Calculated properties

compound  symmetry  system  method  Bader charge of the P atom in charge state 0 [e]
ordered AlSb₀.₇₅As₀.₂₅  No. 215  As-site P (PAs), alloy with an ordered atomic arrangement  r²SCAN+rVV10  -2.16